{"compound": "reduced-density amorphous InGaZnO4 (ρ = 4.75 g cm⁻³)", "system": "O atom (neighbours Ga at 1.79 Å (which has 3 O), Zn at 1.92 Å (4 O), In at 2.15 Å (5 O); 2.66 Å from the defect) at an O vacancy (charge +1; the missing O was bonded to 1 In and 2 Ga; nearest metals Ga at 1.9 Å, In at 2.2 Å, Ga at 2.6 Å, Zn at 3.2 Å and Zn at 3.3 Å)", "method": "LAK on r²SCAN geometries", "remark": "not checked against measurements; a learned potential made the glass; this form is never the stable one in HSE06", "isotropic component of the ¹⁷O hyperfine tensor [MHz]": -58.7, "smallest-magnitude principal value of the ¹⁷O hyperfine tensor [MHz]": -47.0, "intermediate-magnitude principal component of the oxygen-17 hyperfine interaction [MHz]": -47.2, "largest-magnitude principal value of the ¹⁷O hyperfine tensor [MHz]": -81.9}
{"compound": "amorphous Ga-Zn oxide (Ga:Zn = 2:1)", "system": "O atom (neighbours Ga at 1.82 Å (which has 3 O), Ga at 1.88 Å (4 O), Zn at 2.01 Å (4 O); 1.62 Å from the defect) at an O vacancy (charge +1; the missing O was bonded to 3 Ga; nearest metals Ga at 1.5 Å, Ga at 2.2 Å, Ga at 2.6 Å, Zn at 3.3 Å and Ga at 3.3 Å)", "method": "HSE06 on r²SCAN geometries", "remark": "not checked against measurements; a learned potential made the glass; this form is never the stable one in HSE06", "isotropic component of the ¹⁷O hyperfine tensor [MHz]": -48.6, "smallest-magnitude principal value of the ¹⁷O hyperfine tensor [MHz]": -38.6, "intermediate-magnitude principal component of the oxygen-17 hyperfine interaction [MHz]": -39.0, "largest-magnitude principal value of the ¹⁷O hyperfine tensor [MHz]": -68.2}
{"compound": "amorphous Ga-Zn oxide (Ga:Zn = 5:1)", "system": "O atom (neighbours Ga at 1.84 Å (which has 4 O), Ga at 1.87 Å (2 O), Ga at 1.89 Å (4 O); 2.82 Å from the defect) at an O vacancy holding one H (charge 0; as H on metal; the missing O was bonded to 3 Ga; nearest metals Ga at 1.6 Å, Ga at 1.8 Å, Ga at 2.3 Å, Ga at 3.4 Å and Ga at 3.5 Å)", "method": "HSE06 on r²SCAN geometries", "remark": "not checked against measurements; a learned potential made the glass; this form is never the stable one in HSE06", "isotropic component of the ¹⁷O hyperfine tensor [MHz]": -48.8, "smallest-magnitude principal value of the ¹⁷O hyperfine tensor [MHz]": -42.1, "intermediate-magnitude principal component of the oxygen-17 hyperfine interaction [MHz]": -42.3, "largest-magnitude principal value of the ¹⁷O hyperfine tensor [MHz]": -61.9}
{"compound": "a-InGaZnO (In:Ga:Zn = 5:1:6)", "system": "O atom (neighbours Zn at 1.86 Å (which has 4 O), Zn at 1.89 Å (4 O), In at 2.05 Å (3 O); 3.53 Å from the defect) at an O vacancy (charge +1; the missing O was bonded to 2 In and 2 Zn; nearest metals In at 2.0 Å, Zn at 2.1 Å, In at 2.2 Å, Zn at 2.6 Å and Ga at 3.6 Å)", "method": "HSE06 on r²SCAN geometries", "remark": "not checked against measurements; a learned potential made the glass; this form is never the stable one in HSE06", "isotropic component of the ¹⁷O hyperfine tensor [MHz]": -22.0, "smallest-magnitude principal value of the ¹⁷O hyperfine tensor [MHz]": -12.4, "intermediate-magnitude principal component of the oxygen-17 hyperfine interaction [MHz]": -12.7, "largest-magnitude principal value of the ¹⁷O hyperfine tensor [MHz]": -40.7}
{"compound": "a-InGaZnO (In:Ga:Zn = 1:4:1)", "system": "O atom (neighbours Ga at 1.87 Å (which has 4 O), Ga at 1.87 Å (3 O), Ga at 2.13 Å (5 O), In at 2.56 Å (6 O); 2.9 Å from the defect) at an O vacancy (charge +1; the missing O was bonded to 3 Ga and 1 Zn; nearest metals Ga at 1.7 Å, Ga at 2.0 Å, Ga at 2.4 Å, Zn at 2.6 Å and Ga at 3.6 Å)", "method": "LAK on r²SCAN geometries", "remark": "not checked against measurements; a learned potential made the glass; this form is never the stable one in HSE06", "isotropic component of the ¹⁷O hyperfine tensor [MHz]": -31.7, "smallest-magnitude principal value of the ¹⁷O hyperfine tensor [MHz]": -20.8, "intermediate-magnitude principal component of the oxygen-17 hyperfine interaction [MHz]": -21.1, "largest-magnitude principal value of the ¹⁷O hyperfine tensor [MHz]": -53.3}
{"compound": "amorphous In-Ga-Zn oxide (In:Ga:Zn = 1:2:1)", "system": "O atom (neighbours Ga at 1.94 Å (which has 5 O), Zn at 2.02 Å (4 O), Ga at 2.03 Å (4 O), In at 2.31 Å (4 O); 1.83 Å from the defect) at an O vacancy holding one H (charge 0; as H on metal; the missing O was bonded to 1 In and 2 Ga; nearest metals In at 1.5 Å, Ga at 1.8 Å, Zn at 2.3 Å, Ga at 2.8 Å and Zn at 3.7 Å)", "method": "r2SCAN meta-GGA", "remark": "not checked against measurements; a learned potential made the glass; this form is never the stable one in HSE06", "isotropic component of the ¹⁷O hyperfine tensor [MHz]": -41.0, "smallest-magnitude principal value of the ¹⁷O hyperfine tensor [MHz]": -27.3, "intermediate-magnitude principal component of the oxygen-17 hyperfine interaction [MHz]": -27.4, "largest-magnitude principal value of the ¹⁷O hyperfine tensor [MHz]": -68.2}
{"compound": "a-InGaZnO (In:Ga:Zn = 2:3:1)", "system": "O atom (neighbours In at 2.12 Å (which has 5 O), In at 2.22 Å (5 O), In at 2.24 Å (6 O), In at 2.36 Å (4 O); 3.19 Å from the defect) at an O vacancy (charge +1; the missing O was bonded to 1 In and 2 Ga; nearest metals Ga at 1.8 Å, In at 1.9 Å, Ga at 2.8 Å, Ga at 3.2 Å and Ga at 3.6 Å)", "method": "HSE06 on r²SCAN geometries", "remark": "not checked against measurements; a learned potential made the glass; this form is never the stable one in HSE06", "isotropic component of the ¹⁷O hyperfine tensor [MHz]": -43.8, "smallest-magnitude principal value of the ¹⁷O hyperfine tensor [MHz]": -32.5, "intermediate-magnitude principal component of the oxygen-17 hyperfine interaction [MHz]": -32.8, "largest-magnitude principal value of the ¹⁷O hyperfine tensor [MHz]": -66.2}
{"compound": "amorphous ternary oxide containing indium and zinc in a mole ratio of 2 to 1", "system": "O atom (neighbours Zn at 1.98 Å (which has 4 O), Zn at 2.03 Å (5 O), In at 2.21 Å (6 O), In at 2.30 Å (5 O); 2.4 Å from the defect) at interstitial H (charge 0; as H on metal; nearest metals Zn at 1.7 Å, In at 2.3 Å, Zn at 2.4 Å, Zn at 2.6 Å and In at 3.2 Å)", "method": "HSE06 on r²SCAN geometries", "remark": "a learned potential made the glass; the structure isn't a minimum in HSE06; this form is never the stable one in HSE06", "isotropic component of the ¹⁷O hyperfine tensor [MHz]": -23.4, "smallest-magnitude principal value of the ¹⁷O hyperfine tensor [MHz]": -7.4, "intermediate-magnitude principal component of the oxygen-17 hyperfine interaction [MHz]": -7.9, "largest-magnitude principal value of the ¹⁷O hyperfine tensor [MHz]": -55.1}
{"compound": "amorphous In-Zn oxide (In:Zn = 1:2)", "system": "O atom (neighbours Zn at 1.97 Å (which has 4 O), Zn at 2.14 Å (4 O), In at 2.25 Å (6 O), In at 2.34 Å (5 O), In at 2.62 Å (6 O); 2.53 Å from the defect) at interstitial H (charge 0; as H on metal; nearest metals Zn at 1.8 Å, Zn at 2.0 Å, In at 2.2 Å, Zn at 3.1 Å and Zn at 3.1 Å)", "method": "LAK on r²SCAN geometries", "remark": "a learned potential made the glass; the structure isn't a minimum in HSE06; this form is never the stable one in HSE06", "isotropic component of the ¹⁷O hyperfine tensor [MHz]": -20.5, "smallest-magnitude principal value of the ¹⁷O hyperfine tensor [MHz]": -6.4, "intermediate-magnitude principal component of the oxygen-17 hyperfine interaction [MHz]": -6.8, "largest-magnitude principal value of the ¹⁷O hyperfine tensor [MHz]": -48.3}
{"compound": "amorphous Ga-Zn oxide (Ga:Zn = 1:5)", "system": "O atom (neighbours Zn at 1.94 Å (which has 3 O), Zn at 1.98 Å (4 O), Zn at 2.01 Å (4 O), Zn at 2.04 Å (4 O); 2.43 Å from the defect) at an O vacancy holding two H (charge +1; as two H on metals; the missing O was bonded to 2 Ga and 1 Zn; nearest metals Ga at 1.7 Å, Zn at 1.8 Å, Ga at 2.9 Å, Zn at 3.5 Å and Zn at 3.5 Å)", "method": "LAK on r²SCAN geometries", "remark": "a learned potential made the glass; this form is never the stable one in HSE06", "isotropic component of the ¹⁷O hyperfine tensor [MHz]": -45.1, "smallest-magnitude principal value of the ¹⁷O hyperfine tensor [MHz]": -24.3, "intermediate-magnitude principal component of the oxygen-17 hyperfine interaction [MHz]": -24.4, "largest-magnitude principal value of the ¹⁷O hyperfine tensor [MHz]": -86.6}
{"compound": "amorphous ternary oxide containing indium and gallium in a mole ratio of 1 to 1", "system": "O atom (neighbours Ga at 1.93 Å (which has 4 O), Ga at 1.98 Å (5 O), In at 2.26 Å (5 O), In at 2.39 Å (4 O); 4.22 Å from the defect) at an O vacancy holding one H (charge 0; as H on metal; the missing O was bonded to 2 In and 1 Ga; nearest metals Ga at 1.8 Å, In at 2.3 Å, In at 2.6 Å, In at 3.7 Å and In at 3.7 Å)", "method": "HSE06 on r²SCAN geometries", "remark": "not checked against measurements; a learned potential made the glass; it may ionize in a larger cell; this form is never the stable one in HSE06", "isotropic component of the ¹⁷O hyperfine tensor [MHz]": -107, "smallest-magnitude principal value of the ¹⁷O hyperfine tensor [MHz]": -97.0, "intermediate-magnitude principal component of the oxygen-17 hyperfine interaction [MHz]": -98.0, "largest-magnitude principal value of the ¹⁷O hyperfine tensor [MHz]": -127}
{"compound": "a-InGaZnO (In:Ga:Zn = 3:2:1)", "system": "O atom (neighbours Ga at 1.83 Å (which has 4 O), In at 2.12 Å (4 O), In at 2.18 Å (6 O); 4.22 Å from the defect) at an O vacancy holding one H (charge 0; as H on metal; the missing O was bonded to 1 In, 1 Ga and 1 Zn; nearest metals Zn at 1.9 Å, Ga at 1.9 Å, In at 2.2 Å, Ga at 3.3 Å and Ga at 3.8 Å)", "method": "LAK on r²SCAN geometries", "remark": "not checked against measurements; a learned potential made the glass; this form is never the stable one in HSE06", "isotropic component of the ¹⁷O hyperfine tensor [MHz]": -84.0, "smallest-magnitude principal value of the ¹⁷O hyperfine tensor [MHz]": -70.0, "intermediate-magnitude principal component of the oxygen-17 hyperfine interaction [MHz]": -70.0, "largest-magnitude principal value of the ¹⁷O hyperfine tensor [MHz]": -113}